Calculated properties

Q: What does binary-encounter-Bethe (BEB) theory on G0W0 levels//ωB97X-D3(BJ) give for gaseous Ge(NMe2)4 (name: tetrakis(dimethylamino)germane) (remark: this method missed its lab check)?
A: The total electron ionization (EI) cross-section maximum is 38.5 Å².

Task: estimate the binary-encounter-Bethe (BEB) theory on Hartree-Fock orbitals with an ωB97M-V threshold result for gaseous SeH (name: selenium monohydride) (remark: this method missed its lab check).
Answer: total electron ionization (EI) cross-section maximum 4.71 Å²

Q: What does binary-encounter-Bethe (BEB) theory on Hartree-Fock orbitals with an ωB97M-V threshold give for gaseous BMe(NMe3) (name: methyl(trimethylamine)boron) (remark: this method missed its lab check)?
A: The total electron ionization (EI) cross-section maximum is 16.5 Å².

Task: estimate the binary-encounter-Bethe (BEB) theory on G0W0 levels//ωB97X-D3(BJ) result for gaseous InMe(NHMe) (name: methyl(methylamido)indium) (remark: this method missed its lab check).
Answer: total electron ionization (EI) cross-section maximum 14.2 Å²